Simulation summary

amorphous InGaZnO4, Zn atom (bonded to 5 O at 2.04 to 2.20 Å), defect-free, quenched sample 5 | HSE06 on r2SCAN geometries (remark: such values missed their lab check; a learned potential made the glass) | ⁶⁷Zn quadrupolar coupling constant C_Q 11.1 MHz
the product complex of the gas-phase reaction NH3 + SiF(OSiH3)3 → HF + Si(NH2)(OSiH3)3, singlet; second reactant: a molecular model of a fluoride; surface modeled: silica | ωB97M-V//ωB97X-D3(BJ) (remark: not checked against measurements) | 298 K enthalpy referenced to the isolated reactants 39.7 kJ/mol
α-cristobalite SiO2(101) with 4.9 single Si-OH groups per nm², etch step (*O)2SiF2 + HF(g) + HF(g) → (*O)SiF3 + *OH + HF(g) (HF breaking the Si-O back bond, with a second HF as the proton's relay; once the site has reacted with 1 HF), 1.63 nm² surface cell | RPBE//r2SCAN+rVV10 (remark: r2SCAN+rVV10 missed its lab check on barriers; a higher saddle may lie on the way) | intrinsic barrier from the adsorbed state 1.69 eV | TS energy relative to separated reactants 1.01 eV | reverse barrier from the adsorbed products 1.26 eV
the gas-phase dissociation HNO3 → HONO + O, parent molecule: nitric acid | ωB97M-V//ωB97X-D3(BJ) (remark: not checked against measurements) | bond dissociation energy at 0 K 3.14 eV
amorphous HfO2 with 6.7 OH per 100 Å² of surface, reaction [C4H7O2]* + HfCp(NMe2)3 → NMe2* + [C4H7O2]Hf(C5H5)(NMe2)2* (HfCp(NMe2)3 = (cyclopentadienyl)tris(dimethylamido)hafnium) at a full inhibitor layer of butanoic acid (bound by nPrCOOH + OH* → C4H7O2* + H2O; 5.0 per nm²), less one molecule per cell,, 1.19 nm² surface unit cell, gas-phase pressure of 10 Pa | transition-state theory on optB88-vdW//r2SCAN+rVV10 (remark: not checked against measurements; from a constrained structure, not a true saddle; one patch of a glass that a learned potential made; the final products' energy is unknown; with estimated vibrations) | log10 of the net rate per site in s⁻¹ at 150 °C, ignoring competing reactions -41.4 | log10 of the net rate per site in s⁻¹ at 250 °C, ignoring competing reactions -34.4 | log10 of the net rate per site in s⁻¹ at 350 °C, ignoring competing reactions -29.6
SiHMe3 adsorbed on bare rutile SnO2(110), non-dissociative adsorption, θ = 0.78 nm⁻² | r2SCAN+rVV10 (remark: at best metastable, as a reacted form is lower in r2SCAN+rVV10) | d_min(H_ads-Sn_surf) 2.00 angstrom | maximum adsorption-induced Si–H bond length change 0.076 angstrom | maximum adsorption-induced Si–C bond length change -0.022 angstrom
gas-phase dissociative electron attachment e⁻ + SiPhCl3 → SiCl3⁻ + Ph | PBE0-D3(BJ)//ωB97X-D3(BJ) (remark: not checked against measurements) | minimum energy thermochemically required for the reaction at 0 K 1.42 eV
2×1-reconstructed Si(100) with both atoms of each dimer terminated by one H apiece, reaction HfCp(OMe)3 → Hf(C5H5)(OMe)2* + OMe* (opening one of the surface's Si-Si bonds; HfCp(OMe)3 = (cyclopentadienyl)trimethoxohafnium), 1.18 nm² supercell | r2SCAN+rVV10 (remark: this method missed its lab check on barriers; a lower path may exist) | transition-state energy relative to the adsorbed state 2.13 eV | TS energy relative to separated reactants 1.58 eV
nitrogen vacancy near the interface of silicon (001) with Si3N4, site in the amorphous Si3N4 film, 1.6 Å off interface 2, CN = 3 (Si) | HISS (remark: one site in one model; shallow levels aren't counted) | charge state of lowest formation energy over the whole Si band gap 1 e
OH⁻-induced Si–N scission of Si(OSiH3)2(OH)-NHSiH3 (SiON cluster model) in water, 3 extra explicit H2O, [etchant] = 1 M, associative pathway | PBE0-D3(BJ)/SMD//B3LYP-D4 (remark: this method missed its lab check; in ωB97M-V/SMD it lies below a neighboring minimum, so is no barrier from that side) | ΔG‡ for Si-N cleavage with H transfer via TS3 measured from the separated reactants at 25 °C 27.8 kJ/mol
α-Al2O3 (space group R-3c, rhombohedral), P(O) defect, q = -1 | HSE06 | on-site force constant of P along the softest direction 13.7 eV/Å² | on-site force constant of P along the intermediate principal axis 33.9 eV/Å² | on-site spring constant k_max of phosphorus in the direction of greatest stiffness 46.4 eV/Å²
hafnon (HfSiO4), H(i) defect, spin-polarized, total moment 1 μB at charge state 0 and 0 μB at charge state -1 | r²SCAN (remark: one charge is never the lowest (negative U)) | offset ΔQ of the potential energy curve minima for charge states 0 and -1 2.90 amu^½ Å | max. atomic displacement, 0/-1 0.66 angstrom
the reaction HBr* → Br* + H* on Si-terminated C54-TiSi2(111) precovered with 18.4 Si per nm², 1.36 nm² cell | harmonic transition-state theory on rev-vdW-DF2 (remark: this method missed its lab check on clean surfaces' barriers; the surface itself rearranges; the layer rearranges into a lower form than its reference; an adsorbed state may be short-lived; the layer is metastable; a lower path, on which other bonds change too, may exist) | log10 k_fwd (s⁻¹) at 200 °C 8.3 | log10 k_fwd (s⁻¹) at 300 °C 9.0 | log10 k_fwd (s⁻¹) at 400 °C 9.4 | log10 of the backward rate constant in site⁻¹ s⁻¹ at 300 °C and unit coverages -6.7
freestanding (010)-oriented ZrO2 thin film 6 cation layers thick, cut from the ferroelectric orthorhombic Pca2_1 phase, c-axis polarization, 1 NH3 added to each side of the slab, in-plane cell area 27 Å² | one-shot HSE06 on r2SCAN+rVV10 orbitals and geometries (remark: this method missed its lab check; sensitive to the arrangement of H; the k-mesh can miss a band edge) | ionization energy from the bulk VBM averaged over both surfaces 6.42 eV
4H-SiC (space group P63mc), Sc on C's site, 4H polytype, hexagonal (h) C site, charge +1, Sc relaxed off the site, like an interstitial beside a vacancy, no free-carrier scattering, 1e20 defects/cm³, averaged over directions | HSE06 (partly with r2SCAN force constants) + T-matrix and Boltzmann transport (remark: the same calculation in r2SCAN missed its lab check on dopants that give free carriers; the defect's scattering is probably a little low; from a small supercell, whose images affect the defect strongly) | κph at 300 K for a 20 nm phonon-boundary scattering length 20.8 W/mK | κph at 300 K for a 100 nm phonon-boundary scattering length 39.9 W/mK | κph at 300 K for a 1000 nm phonon-boundary scattering length 77.1 W/mK
bare (001)-oriented C54 TiSi2 compared to amorphous SiO2 having 4.1 OH sites per square nanometer, initial uptake of bis(acetylacetonato)dicarbonylruthenium with no inhibitor, at 10 Pa precursor | transition-state theory on r2SCAN+rVV10 (no better than guessing on published processes) (remark: this method missed its lab check on sticking probabilities; first steps on ideal surfaces, not a film's selectivity; one patch of a glass that a learned potential made; the slab has a lower form; this approach missed its lab check on selectivity; uptake on SiO2 is rough; uptake on TiSi2(001) may be too high) | log₁₀(r(TiSi2(001))/r(SiO2)), T = 250 °C 11.9 | log₁₀(r(TiSi2(001))/r(SiO2)), T = 350 °C 10.4
gaseous GaMe3(NH3), name: amminetrimethylgallium | ωB97M-V//ωB97X-D3(BJ) (remark: the ion is at best metastable) | Ga 4p character of the excess-electron orbital in the fragmented anion 53 % | Ga 4s character of the excess-electron orbital in the fragmented anion 15 % | H 1s character of the excess-electron orbital in the fragmented anion 10 % | C 2p character of the excess-electron orbital in the fragmented anion 6 % | C 2s character of the excess-electron orbital in the fragmented anion 4 % | proportion of the fragmented anion's extra-electron orbital not accounted for by shells occupied in the isolated atoms 12 %
beta-Si3N4 (space group P63/m), Si on N's site next to a vacancy of N, charge +1, spin 1/2, on the N site with 3 Si at a mean 1.73 Å and the N site with 3 Si at a mean 1.74 Å, about C1 symmetry, nucleus: N with 3 Si at 1.71 to 1.73 Å, 1.73 Å from the atom with the most spin | HSE06 | ¹⁴N HFC principal value Aii (lowest in magnitude) 16.9 MHz | principal component of A(¹⁴N) with the second-largest magnitude 17.2 MHz | ¹⁴N HFC tensor principal value of greatest magnitude 24.5 MHz | core spin-polarisation contribution to the ¹⁴N Fermi contact term -1.88 MHz
interstitial Cl in amorphous In-Ga-Zn oxide (In:Ga:Zn = 10:1:1), mean over sites, Fermi level at the conduction band minimum, against ½Cl2 | HSE06 (remark: a learned potential made the glass; not checked against measurements) | formation energy in charge state -1 -0.50 eV
gas-phase dissociation MnMe(CO)4 → Mn(CO)4 + CH3 | B2GP-PLYP-D3(BJ)//ωB97X-D3(BJ) (remark: not checked against measurements; a ground state's spin is unsure; spin-contaminated) | bond dissociation energy at 0 K 2.54 eV
bare Cu(111) slab, reaction HfCp(NMe2)3 → Hf(C5H5)(NMe2)2* + NMe2* (HfCp(NMe2)3 = (cyclopentadienyl)tris(dimethylamido)hafnium) at a full inhibitor layer of 3-hexyne (bound by hexyne → C6H9* + ½ H2; 2.7 per nm²), 1.48 nm² surface unit cell, gas-phase pressure of 10 Pa | transition-state theory on r2SCAN+rVV10 (remark: not checked against measurements; from a constrained structure, not a true saddle; the final products' energy is unknown; with estimated vibrations) | log10 of the net rate per site in s⁻¹ at 150 °C, ignoring competing reactions -32.8 | log10 of the net rate per site in s⁻¹ at 250 °C, ignoring competing reactions -27.6 | log10 of the net rate per site in s⁻¹ at 350 °C, ignoring competing reactions -24.1
bare Ru(10-10) slab, reaction HfCl4 → HfCl3* + Cl*, 0.92 nm² supercell | RPBE//r2SCAN+rVV10 (remark: not checked against measurements; its electronic state is in doubt; r2SCAN+rVV10's magnetism here may be an artefact) | final-state energy with products adsorbed, relative to reactants at infinite separation -1.87 eV
gaseous AsHCl2, name: dichloroarsine | ωB97M-V//ωB97X-D3(BJ) | first vertical ionization energy 10.40 eV
MgO (space group Fm-3m), Cr on Mg's site, charge +1, 3 unpaired electrons, no free-carrier scattering, 1e20 defects/cm³ | HSE06 (partly with r2SCAN force constants) + T-matrix and Boltzmann transport (remark: the same calculation in r2SCAN missed its lab check on dopants that give free carriers; the defect's scattering is probably a little low; leaves out scattering by the defect's spin or reorientation) | κph at 300 K for a 20 nm phonon-boundary scattering length 18.4 W/mK | κph at 300 K for a 100 nm phonon-boundary scattering length 30.0 W/mK | κph at 300 K for a 1000 nm phonon-boundary scattering length 40.8 W/mK